DFT results

When NiZnSe2 [#166] is calculated with MACE-MPA-0 (machine-learned potential), the ΔEf is -0.25 eV/atom.
We ran GGA-PBEsol on HfZrTi2Si8 [#8] and found that its ΔEf is -0.68 eV/atom.
When Al5Cu2Ni3 [#12] is calculated with WC (remark: doubtful: it includes the strain energy of another functional's geometry), the ΔEf is -0.47 eV/atom.
We ran PET-OMat-S+D3(BJ) (machine-learned potential) on InGa3N4 [P-43m] and found that its ΔEf is -0.43 eV/atom.
When InGaAlAs3 [#156] is calculated with PBE+D3(BJ) (remark: doubtful: it includes the strain energy of another functional's geometry), the ΔEf is -0.27 eV/atom.
When K3NaTe2O6 [#147] is calculated with LDA (remark: doubtful: it includes the strain energy of another functional's geometry), the ΔEf is -1.74 eV/atom.
We ran r²SCAN on ZrO2 (zirconia) [#137] and found that its ΔEf is -3.72 eV/atom. When ZrO2 (phase not stated) is measured, the formation enthalpy is -1101 kJ/mol (298 K).
We ran SevenNet-l3i5+D3(BJ) (machine-learned potential) on In2AlAs2Sb [#44] and found that its ΔEf is -0.17 eV/atom.
When Sr4Zr3SnO12 [#83] is calculated with LDA (remark: doubtful: it includes the strain energy of another functional's geometry), the ΔEf is -3.44 eV/atom.
When CsRbH4P2O8 [#6] is calculated with GGA-PBE, the ΔEf is -1.82 eV/atom.
When ReSTe [#216] is calculated with LDA (remark: doubtful: it includes the strain energy of another functional's geometry), the ΔEf is -0.47 eV/atom.
When SnSi2O6 [#5] is calculated with r²SCAN, the ΔEf is -2.49 eV/atom.
We ran GGA-PBE on AlZr [#187] and found that its ΔEf is -0.24 eV/atom. Measurements on AlZr (Cmcm) find a formation enthalpy of -85 kJ/mol.
We ran r²SCAN on a sheet of InGaSe2 and found that its ΔEf is -0.66 eV/atom.
We ran LDA on Sb2S3 (antimony trisulfide) [#12] and found that its ΔEf is -0.33 eV/atom. In experiments on Sb2S3 (Pnma), the formation enthalpy is -36 kcal/mol (298 K).
We ran MACE-MPA-0 (machine-learned potential) on La3YO6 [R-3] and found that its ΔEf is -3.64 eV/atom.
When ZrAs2 [Pnma] is calculated with PET-OMat-S (machine-learned potential), the ΔEf is -0.83 eV/atom.
We ran PET-MAD-S 1.6 (machine-learned potential) on Al5In2GaAs8 [#119] and found that its ΔEf is -0.52 eV/atom.
When Th4O4Se3S [#107] is calculated with LDA (remark: doubtful: it includes the strain energy of another functional's geometry), the ΔEf is -3.21 eV/atom.
When ScIn5Y2N8 [#6] is calculated with PET-OMat-S (machine-learned potential), the ΔEf is -0.52 eV/atom.
We ran GGA-PBEsol on TaV2B6 [#166] and found that its ΔEf is -0.74 eV/atom.
We ran GGA-PBEsol on CuAg3I4 [#215] and found that its ΔEf is -0.33 eV/atom.
We ran GGA-PBEsol on CuNiS2 [#156] and found that its ΔEf is -0.28 eV/atom.
We ran PET-OMat-S+D3(BJ) (machine-learned potential) on a sheet of AlCl3 [C2/m] (1 layer) and found that its ΔEf is -1.78 eV/atom.
When Mg3P2 (magnesium phosphide) [#164] is calculated with GGA-PBEsol, the ΔEf is -0.65 eV/atom. As measured, Mg3P2 (Ia-3) has a formation enthalpy of -464 kJ/mol (298 K).
When a freestanding sheet of MoSeTe [#186] (1 layer) is calculated with LDA, the ΔEf is -0.45 eV/atom.
We ran GGA-PBE on a sheet of Mo3NbV2S12 and found that its ΔEf is -0.90 eV/atom.
When Na2Se3 (sodium triselenide) [#36] is calculated with PET-MAD-S 1.6 (machine-learned potential), the ΔEf is -0.79 eV/atom.
We ran LDA on a freestanding sheet of Bi2Te3 (bismuth telluride) [#166] (1 layer) (remark: doubtful: it includes the strain energy of another functional's geometry) and found that its ΔEf is -0.13 eV/atom.
When hexagonal GaTe [P63/mmc] is calculated with PET-OMat-S (machine-learned potential) (remark: doubtful: it includes the strain energy of another functional's geometry), the ΔEf is -0.35 eV/atom. Experimentally, GaTe (C2/m) has a formation enthalpy of -78 kJ/mol, or -0.40421 eV/atom (298 K, calorimetry).
When CsRbHfF6 [#156] is calculated with PET-MAD-S 1.6 (machine-learned potential), the ΔEf is -3.72 eV/atom.
When Cd2HgSeTe2 [#156] is calculated with GGA-PBE (remark: doubtful: it includes the strain energy of another functional's geometry), the ΔEf is -0.38 eV/atom.